Computed values

Compound & Symmetry & System & Method & Remark & Result \\
\hline
orthorhombic La$_{2}$CuMnSe$_{5}$ & #36 & neutral La vacancy defect (VLa), site 4a at 0 0.12 0, La-rich & r2SCAN & - & unrelaxed formation energy E$_{f}$ 7.17 eV; net magnetic moment change Δμ -2.6 μ_B \\
MgGeTe2 & R-3m & Li on Mg's site & HSE06 & - & acceptor ionization energy (0/1−) 0.00 eV; (0/1−) CTL below the CBM 0.63 eV \\
α-Bi2O2(SeO3) & Aem2 & interstitial Li & r2SCAN+rVV10 with HSE06 band edges & further charges may be stable & 300 K emission peak width (FWHM) for capture of a VBM hole by the 0 charge state 0.80 eV \\
monoclinic KTaS$_{5}$ & #14 & Ta vacancy defect (VTa), site 4e at 0.04 0.07 0.74 & r2SCAN with HSE06 band edges & further charges may be stable & emission FWHM at 300 K for electron capture in charge state +1 0.49 eV \\
tetragonal YHfRu$_{2}$(100) slab & #123 & terminated by YHf over 2 Ru and, on the other side, terminated by 2 Ru over YHf & r2SCAN & - & γ$_{avg}$ 2.52 J/m^2; directionally averaged mean tensile surface stress f 0.7 N/m \\
diamond cubic silicon(111) slab & - & terminated by Si over Si & r2SCAN & - & direction-averaged surface stress (tensile positive) -0.7 N/m \\
orthorhombic EuNiSi$_{2}$(110) slab & #63 & terminated by Eu over Si & r2SCAN & - & direction-averaged surface stress (tensile positive) 1.4 N/m \\
rhombohedral HgGa$_{4}$Sb$_{4}$Te & #160 & substitutional N impurity at the Te site (NTe), in the growth that favours it most & r2SCAN+rVV10 with HSE06 band edges & - & defect formation energy at mid-gap 2.57 eV \\
α-germanium & - & Ta interstitial ($\mathrm{Ta_{i}}$) & r2SCAN with HSE06 band edges & - & (2+/1+) CTL above the VBM 0.12 eV; (2+/1+) CTL below the CBM 0.65 eV; (1+/0) CTL above the VBM 0.56 eV; donor ionization energy (1+/0) 0.21 eV \\
Mn3FeSi4 & R3 & (11-20) surface, ending in Si over FeSi & r2SCAN & - & workfunction 4.9 eV \\
monoclinic gadolinium titanate & #12 & - & r2SCAN & - & total magnetic moment per atom 0.0 μB per atom \\
orthorhombic Ba$_{2}$MgBi$_{2}$ & #36 & Mg interstitial ($\mathrm{Mg_{i}}$) & r2SCAN+rVV10 with HSE06 band edges & further charges may be stable & number of singly occupied orbitals in the +2 charge state 0.00; number of singly occupied orbitals in the +1 charge state 1 \\
C7H6CuMo2N4O7 & P-1 & (102) surface, ending in O (out of OH) over O, O, H (out of OH) and MoC3OH3, from the bulk band edges & r2SCAN+rVV10 & - & IP 6.8 eV \\
orthorhombic KCuS & #62 & substitutional Mg impurity at the Cu site (MgCu) & r2SCAN+rVV10 with HSE06 band edges & - & 300 K emission peak width (FWHM) for capture of a VBM hole by the 0 charge state 0.43 eV \\
hexagonal LaNiIn(0001) slab & #189 & terminated by Ni$_{2}$In$_{3}$ over La$_{3}$Ni & r2SCAN & - & workfunction 4.1 eV \\
tetragonal Al$_{2}$Sn(BO$_{3}$)$_{2}$F$_{2}$ & #141 & F vacancy defect (VF), in the growth that favours it most & r2SCAN with HSE06 band edges & - & formation energy at the VBM for charge state +1 -0.65 eV; formation energy at the VBM for charge state 0 3.33 eV; formation energy at the VBM for charge state -1 7.76 eV \\
monoclinic Ir$_{4}$Ge$_{3}$Si(101) slab & #6 & terminated by Ge over Ge and 2 Ir & r2SCAN & - & workfunction 4.9 eV \\
rock-salt MgS & Fm-3m & Cu on Mg's site & r2SCAN with HSE06 band edges & - & emission FWHM at 300 K for electron capture in charge state 0 0.45 eV \\
AsTeAt & P3m1 & - & r2SCAN+rVV10 & - & V/N 33 Å^3/atom \\
Ni$_{0.492}$Al$_{0.508}$ & #225 & configurationally random alloy & r2SCAN & - & mean separation between nearest-neighbor nickel atoms 2.62 Å; average nearest-neighbor distance d(Ni–Al) 2.53 Å; mean separation between nearest-neighbor aluminum atoms 2.71 Å \\
Zr$_{0.5}$Lu$_{0.5}$Ge$_{2}$ & #63 & configurationally random alloy & r2SCAN & - & ΔE$_{mix}$ -5.2 meV per atom; mixing enthalpy interaction parameter -0.062 eV per shared site; density 8.12 g/cm³; excess volume relative to Vegard's law -0.6 % \\
B2 ruthenium aluminide & #221 & neutral Al vacancy defect (VAl), Al-rich & r2SCAN & - & unrelaxed formation energy E$_{f}$ 4.94 eV \\
cubic Mg$_{3}$HgS$_{4}$(210) slab & #215 & terminated by a half-occupied layer of Mg over S & r2SCAN & - & surface energy σ 0.7 J/m^2 \\
glaserite-type Cs$_{3}$NaMo$_{2}$O$_{8}$(0001) slab & - & terminated by a half-occupied layer of Cs over O, from the bulk band edges & HSE06 & - & IP 7.5 eV \\
tetragonal Mg$_{4}$TeSe$_{2}$S & #115 & H interstitial ($\mathrm{H_{i}}$) & r2SCAN+rVV10 with HSE06 band edges & - & (1+/1−) CTL above the VBM 1.17 eV; (1+/1−) CTL below the CBM 1.69 eV \\
orthorhombic BaSr$_{2}$Pd & #63 & - & r2SCAN+rVV10 & - & calculated electronic band gap of a single layer 0.00 eV \\
monoclinic K$_{3}$DyAs$_{2}$S$_{8}$(010) slab & #15 & terminated by K (out of KS$_{2}$) over a half-occupied layer of K, 2 S (out of KS$_{2}$) and 2 As, from the bulk band edges & r2SCAN+rVV10 & 4f levels left out & IP 4.7 eV \\
tetragonal ZrAg$_{2}$(110) slab & #139 & terminated by ZrAg$_{2}$ over ZrAg$_{2}$ & r2SCAN & - & outward shift δz of outer Ag atoms with respect to mid-slab 0.07 Å; outward shift δz of outer Zr atoms with respect to mid-slab -0.11 Å \\
scheelite lutetium niobate(001) slab & #88 & terminated by 2 O over LuNb, from the bulk band edges & HSE06 & - & IP 8.6 eV \\
trigonal MgZn$_{7}$O$_{8}$ & #156 & - & r2SCAN & - & hull distance 12 meV per atom; E$_{coh}$ 3.96 eV atom⁻¹; density 5.36 g/cm³ \\
orthorhombic Na$_{2}$Mg$_{2}$FeH$_{8}$(100) slab & #55 & terminated by 2 H over H & r2SCAN & - & surface energy σ 0.6 J/m^2 \\
tetragonal Ca$_{4}$GeP$_{4}$ & #137 & H interstitial ($\mathrm{H_{i}}$) & DD-RSH-CAM & - & (1+/0) CTL above the VBM 0.93 eV; donor ionization energy (1+/0) 0.03 eV \\